Computed values

Task: estimate the DFT (r2SCAN) result for an O atom (bonded to 2 In and 1 Ga; 2.87 Å from the defect) at an O vacancy (charge 0; the missing O was bonded to 2 In and 1 Zn; nearest metals In at 1.8 Å, Zn at 2.1 Å, In at 2.5 Å, Ga at 3.1 Å and Ga at 3.6 Å) in reduced-density amorphous InGaZnO$_{4}$ (ρ = 5.24 g cm⁻³) (remark: not checked against measurements; a learned potential made the glass; with the core hole its sign may differ).
Answer: initial-state O 1s binding-energy shift (relative to its element's mean in the defect-free film) 0.11 eV and initial-state O 1s binding-energy shift (relative to the same atom without the defect) -0.11 eV